* Ge(110) (Fd-3m)/InGaAs2(112) (P-4m2) [zincblende (110)] interface, lattice match 3: r2SCAN+rVV10 (remark: not checked against measurements) valence band offset (Ge relative to InGaAs2) 0.37 eV, conduction band offset (Ge relative to InGaAs2) 0.50 eV
* Pt2Si(112) (I4/mmm) grown on ZnSnP2(110) (I-42d): r2SCAN+rVV10 minimum interfacial distance 2.32 Å, interfacial dipole energy 0.74 eV
* InxAl1−xAs (x = 0.4375)–In0.5625Al0.4375As0.5625P0.4375 heterointerface, pseudomorphic on InP(110): HSE06 + SOC conduction band offset (In0.5625Al0.4375As0.5625P0.4375 relative to In0.4375Al0.5625As) -0.029 eV, valence band offset (In0.4375Al0.5625As relative to In0.5625Al0.4375As0.5625P0.4375) 0.079 eV, theoretical energy gap of In0.4375Al0.5625As 1.497 eV, theoretical energy gap of In0.5625Al0.4375As0.5625P0.4375 1.548 eV
* MgTe2(110) (Pa-3) grown on BaTiO3(110) (P4mm): r2SCAN+rVV10 ideal work of separation (W_sep) 1.00 J m-2, minimum interfacial distance 1.92 Å, interfacial dipole energy 0.81 eV
* 3C-SiC(001) with a TaNi2Ga overlayer: r2SCAN with HSE06 band edges (remark: this method failed its lab check) n-type SBH 0.77 eV, p-type SBH 1.45 eV
* AlBa/a-HfO2 gate stack: DFT (r2SCAN) (remark: a learned potential made the glass; this method failed a lab check: effective work function on HfO₂) effective work function 3.239 eV
* MoTeS on PtS2: r2SCAN+rVV10 with HSE06 band edges (remark: this method failed a lab check: barrier for holes) valence band offset (PtS2 relative to MoTeS) -0.684 eV
* MoS2(0001) (P6_3/mmc)/ZnPdF6(01-12) (R-3) interface: r2SCAN+rVV10 with HSE06 band edges valence band offset (MoS2 relative to ZnPdF6) 3.28 eV, conduction band offset (MoS2 relative to ZnPdF6) 0.83 eV
* Ga3Hf/a-HfSiO4 gate stack: DFT (r2SCAN) (remark: a learned potential made the glass) Φm,vac (separated metal slab) 4.250 eV, W_sep (unrelaxed) 0.523 J m-2
* Ga(010)/1L PdSe2 contact: r2SCAN+rVV10 with HSE06 band edges (remark: the sheet didn't stay whole; this method failed a lab check: a barrier's change between two contacts, against spectra) n-type SBH 0.858 eV, p-type SBH 1.387 eV
* MgGa2 on AlGaN2(10-10): r2SCAN with HSE06 band edges (remark: this method failed its lab check) n-type SBH 2.42 eV, p-type SBH 1.76 eV
* largely disordered MgNb/a-ZrO2 gate stack, with 7 O/nm² at the interface: DFT (r2SCAN) (remark: a learned potential made the glass; this method failed its lab check) effective work function 3.560 eV
* CdSe(0001) with a PtAl2 overlayer: r2SCAN with HSE06 band edges (remark: this method failed its lab check) n-type SBH 0.21 eV, p-type SBH 1.21 eV
* amorphous Al0.6La0.4O1.5 on GaN: r2SCAN with hybrid band edges (remark: a learned potential made the glass; this method failed a lab check: barrier for electrons) CBO (Al0.6La0.4O1.5 minus GaN) 2.222 eV
* SrAg5(10-10) (P6/mmm) grown on As2SO6(001) (P2_12_12): r2SCAN+rVV10 minimum interfacial distance 2.50 Å, interfacial dipole energy -1.02 eV
* GaN(10-10) with a BeCu overlayer: r2SCAN with HSE06 band edges (remark: this method failed its lab check) n-type SBH 1.03 eV, p-type SBH 2.12 eV